First-principles data

rhombohedral Mn₂Co₄GaGe [R3̄m] was studied in PBEsol, where its average transport spin polarization P (phonon scattering only) equals 54 %, its highest spin polarisation of the phonon-limited conductivity along any direction equals 57 %, its unsigned mean current spin polarisation with phonon scattering alone equals 54 % and its phonon-limited electrical resistivity at 300 K in the lowest-resistivity direction equals 21.15 μΩ cm.
MnNi2 [I41/amd] was studied in PBEsol, where its average transport spin polarization P (phonon scattering only) equals 68 %, its highest spin polarisation of the phonon-limited conductivity along any direction equals 87 %, its unsigned mean current spin polarisation with phonon scattering alone equals 68 % and its phonon-limited electrical resistivity at 300 K in the lowest-resistivity direction equals 7.68 μΩ cm.
Within PBEsol, CaCu5-type ThFe₅ is found to have an average transport spin polarization P (phonon scattering only) of 2 %, a highest spin polarisation of the phonon-limited conductivity along any direction of 5 %, an unsigned mean current spin polarisation with phonon scattering alone of 2 % and a phonon-limited electrical resistivity at 300 K in the lowest-resistivity direction of 25.76 μΩ cm.
Within PBEsol, triclinic Fe₁₃Si₂ [P1̄] is found to have an average transport spin polarization P (phonon scattering only) of 59 %, a highest spin polarisation of the phonon-limited conductivity along any direction of 68 %, an unsigned mean current spin polarisation with phonon scattering alone of 59 % and a phonon-limited electrical resistivity at 300 K in the lowest-resistivity direction of 25.38 μΩ cm.
tetragonal GdRh₄B₄ [P4₂/nmc] was studied in PBEsol, where its average transport spin polarization P (phonon scattering only) equals 1 %, its highest spin polarisation of the phonon-limited conductivity along any direction equals 5 %, its unsigned mean current spin polarisation with phonon scattering alone equals 1 % and its phonon-limited electrical resistivity at 300 K in the lowest-resistivity direction equals 62.55 μΩ cm.
Within PBEsol, cubic Fe₂IrSi [F4̄3m] is found to have an average transport spin polarization P (phonon scattering only) of 45 %, a highest spin polarisation of the phonon-limited conductivity along any direction of 45 %, an unsigned mean current spin polarisation with phonon scattering alone of 45 % and a phonon-limited electrical resistivity at 300 K in the lowest-resistivity direction of 14.35 μΩ cm.
Within PBEsol, orthorhombic Fe₇Pd₆ [Pbam] is found to have an average transport spin polarization P (phonon scattering only) of 95 %, a highest spin polarisation of the phonon-limited conductivity along any direction of 96 %, an unsigned mean current spin polarisation with phonon scattering alone of 95 % and a phonon-limited electrical resistivity at 300 K in the lowest-resistivity direction of 9.23 μΩ cm.
gupeiite (triiron silicide) was studied in PBEsol, where its average transport spin polarization P (phonon scattering only) equals 11 %, its unsigned mean current spin polarisation with phonon scattering alone equals 11 % and its highest spin polarisation of the phonon-limited conductivity along any direction equals 11 %.
C15 ZrFe₂ was studied in PBEsol, where its average transport spin polarization P (phonon scattering only) equals 38 %, its highest spin polarisation of the phonon-limited conductivity along any direction equals 38 %, its unsigned mean current spin polarisation with phonon scattering alone equals 38 % and its phonon-limited electrical resistivity at 300 K in the lowest-resistivity direction equals 25.85 μΩ cm.
rhombohedral YFe₃ [R3̄m] was studied in PBEsol, where its average transport spin polarization P (phonon scattering only) equals 9 %, its highest spin polarisation of the phonon-limited conductivity along any direction equals 10 %, its unsigned mean current spin polarisation with phonon scattering alone equals 9 % and its phonon-limited electrical resistivity at 300 K in the lowest-resistivity direction equals 43.57 μΩ cm.
monoclinic Fe₂Pd₅ [C2/c] was studied in PBEsol, where its average transport spin polarization P (phonon scattering only) equals 97 %, its highest spin polarisation of the phonon-limited conductivity along any direction equals 97 %, its unsigned mean current spin polarisation with phonon scattering alone equals 97 % and its phonon-limited electrical resistivity at 300 K in the lowest-resistivity direction equals 4.44 μΩ cm.
Within PBEsol, tetragonal Fe3B [I-4] (remark: relaxed again into space group I-42m) is found to have an average transport spin polarization P (phonon scattering only) of 27 %, a highest spin polarisation of the phonon-limited conductivity along any direction of 40 %, an unsigned mean current spin polarisation with phonon scattering alone of 27 % and a phonon-limited electrical resistivity at 300 K in the lowest-resistivity direction of 57.93 μΩ cm.
Within PBEsol, cubic ZrFe₄Al [F4̄3m] is found to have an average transport spin polarization P (phonon scattering only) of 5 %, a highest spin polarisation of the phonon-limited conductivity along any direction of 5 %, an unsigned mean current spin polarisation with phonon scattering alone of 5 % and a phonon-limited electrical resistivity at 300 K in the lowest-resistivity direction of 17.43 μΩ cm.
Within PBEsol, Mn3Co8Si5 [Pm-3m] is found to have an average transport spin polarization P (phonon scattering only) of 100 %, a highest spin polarisation of the phonon-limited conductivity along any direction of 100 %, an unsigned mean current spin polarisation with phonon scattering alone of 100 % and a phonon-limited electrical resistivity at 300 K in the lowest-resistivity direction of 16.73 μΩ cm.
Within PBEsol, cubic Fe₃Ir [Fm3̄m] is found to have an average transport spin polarization P (phonon scattering only) of 36 %, a highest spin polarisation of the phonon-limited conductivity along any direction of 36 %, an unsigned mean current spin polarisation with phonon scattering alone of 36 % and a phonon-limited electrical resistivity at 300 K in the lowest-resistivity direction of 18.13 μΩ cm.
Within PBEsol, monoclinic FeCo₄Al [C2/m] is found to have an average transport spin polarization P (phonon scattering only) of 94 %, a highest spin polarisation of the phonon-limited conductivity along any direction of 97 %, an unsigned mean current spin polarisation with phonon scattering alone of 94 % and a phonon-limited electrical resistivity at 300 K in the lowest-resistivity direction of 6.56 μΩ cm.
Within PBEsol, triclinic FeCo₄Ni₇ [P1̄] is found to have an average transport spin polarization P (phonon scattering only) of 94 %, a highest spin polarisation of the phonon-limited conductivity along any direction of 96 %, an unsigned mean current spin polarisation with phonon scattering alone of 94 % and a phonon-limited electrical resistivity at 300 K in the lowest-resistivity direction of 2.10 μΩ cm.
Within PBEsol, MgCoNi [Amm2] is found to have an average transport spin polarization P (phonon scattering only) of 71 %, a highest spin polarisation of the phonon-limited conductivity along any direction of 76 %, an unsigned mean current spin polarisation with phonon scattering alone of 71 % and a phonon-limited electrical resistivity at 300 K in the lowest-resistivity direction of 11.70 μΩ cm.
Within PBEsol, monoclinic Co₃Pt₈ [C2/m] is found to have an average transport spin polarization P (phonon scattering only) of 52 %, a highest spin polarisation of the phonon-limited conductivity along any direction of 61 %, an unsigned mean current spin polarisation with phonon scattering alone of 52 % and a phonon-limited electrical resistivity at 300 K in the lowest-resistivity direction of 11.80 μΩ cm.
tetragonal CoBe₈ [I4/mmm] was studied in PBEsol, where its average transport spin polarization P (phonon scattering only) equals -8 %, its highest spin polarisation of the phonon-limited conductivity along any direction equals 12 %, its unsigned mean current spin polarisation with phonon scattering alone equals 8 % and its phonon-limited electrical resistivity at 300 K in the lowest-resistivity direction equals 9.61 μΩ cm.
Within PBEsol, tetragonal Fe₃Pt₄Ag [P4/mmm] is found to have an average transport spin polarization P (phonon scattering only) of 76 %, a highest spin polarisation of the phonon-limited conductivity along any direction of 81 %, an unsigned mean current spin polarisation with phonon scattering alone of 76 % and a phonon-limited electrical resistivity at 300 K in the lowest-resistivity direction of 4.34 μΩ cm.
Within PBEsol, orthorhombic Fe₂Co₃Al [Cmmm] is found to have an average transport spin polarization P (phonon scattering only) of 89 %, a highest spin polarisation of the phonon-limited conductivity along any direction of 95 %, an unsigned mean current spin polarisation with phonon scattering alone of 89 % and a phonon-limited electrical resistivity at 300 K in the lowest-resistivity direction of 4.59 μΩ cm.
Within PBEsol, full-Heusler Co₂MnGe is found to have an average transport spin polarization P (phonon scattering only) of 100 %, a highest spin polarisation of the phonon-limited conductivity along any direction of 100 %, an unsigned mean current spin polarisation with phonon scattering alone of 100 % and a phonon-limited electrical resistivity at 300 K in the lowest-resistivity direction of 11.04 μΩ cm.
Within PBEsol, B2 iron rhodium [Pm3̄m] is found to have an average transport spin polarization P (phonon scattering only) of 93 %, a highest spin polarisation of the phonon-limited conductivity along any direction of 93 %, an unsigned mean current spin polarisation with phonon scattering alone of 93 % and a phonon-limited electrical resistivity at 300 K in the lowest-resistivity direction of 3.41 μΩ cm.
Within PBEsol, tetragonal Fe₃Co [P4/mmm] is found to have an average transport spin polarization P (phonon scattering only) of 77 %, a highest spin polarisation of the phonon-limited conductivity along any direction of 80 %, an unsigned mean current spin polarisation with phonon scattering alone of 77 % and a phonon-limited electrical resistivity at 300 K in the lowest-resistivity direction of 4.83 μΩ cm.
Within PBEsol, orthorhombic MnFe₁₄Ga [Cmmm] is found to have an average transport spin polarization P (phonon scattering only) of 24 %, a highest spin polarisation of the phonon-limited conductivity along any direction of 27 %, an unsigned mean current spin polarisation with phonon scattering alone of 24 % and a phonon-limited electrical resistivity at 300 K in the lowest-resistivity direction of 23.89 μΩ cm.
Within PBEsol, tetragonal Sr₂MnZn₂As₂O₂ [I4/mmm] is found to have an average transport spin polarization P (phonon scattering only) of 45 %, a highest spin polarisation of the phonon-limited conductivity along any direction of 70 %, an unsigned mean current spin polarisation with phonon scattering alone of 45 % and a phonon-limited electrical resistivity at 300 K in the lowest-resistivity direction of 58.19 μΩ cm.
ThHf2Fe9 [R-3m] was studied in PBEsol, where its average transport spin polarization P (phonon scattering only) equals 22 %, its highest spin polarisation of the phonon-limited conductivity along any direction equals 22 %, its unsigned mean current spin polarisation with phonon scattering alone equals 22 % and its phonon-limited electrical resistivity at 300 K in the lowest-resistivity direction equals 50.40 μΩ cm.
Within PBEsol, full-Heusler Rh₂MnPb is found to have an average transport spin polarization P (phonon scattering only) of 48 %, a highest spin polarisation of the phonon-limited conductivity along any direction of 48 %, an unsigned mean current spin polarisation with phonon scattering alone of 48 % and a phonon-limited electrical resistivity at 300 K in the lowest-resistivity direction of 15.73 μΩ cm.
Within PBEsol, tetragonal Fe₅B₃ [I4/mcm] is found to have an average transport spin polarization P (phonon scattering only) of 22 %, a highest spin polarisation of the phonon-limited conductivity along any direction of 22 %, an unsigned mean current spin polarisation with phonon scattering alone of 22 % and a phonon-limited electrical resistivity at 300 K in the lowest-resistivity direction of 43.81 μΩ cm.
Within PBEsol, tetragonal ZrMn₄Ga₄Al₄ [I4/mmm] is found to have an average transport spin polarization P (phonon scattering only) of 14 %, a highest spin polarisation of the phonon-limited conductivity along any direction of 22 %, an unsigned mean current spin polarisation with phonon scattering alone of 14 % and a phonon-limited electrical resistivity at 300 K in the lowest-resistivity direction of 53.94 μΩ cm.
Within PBEsol, Cr23C6-type Fe₂₃B₆ is found to have an average transport spin polarization P (phonon scattering only) of 61 %, a highest spin polarisation of the phonon-limited conductivity along any direction of 61 %, an unsigned mean current spin polarisation with phonon scattering alone of 61 % and a phonon-limited electrical resistivity at 300 K in the lowest-resistivity direction of 105.29 μΩ cm.